Computed values

SnMoO4 (No. 109); r²SCAN (remark: not the ground state); calculated band gap: 0.00 eV
MgHf2Au3 (No. 123), under 5 GPa; r²SCAN; density of states within about 0.2 eV of the Fermi level: 0.691 states/eV per atom
BePbPAs (I212121); GGA-PBEsol; elastic Debye temperature: 295.3 K
YCo2P2 (No. 139), biaxial ε_∥ = -1.6%, (100) plane; OFR2; volume: 13.2 Å³/atom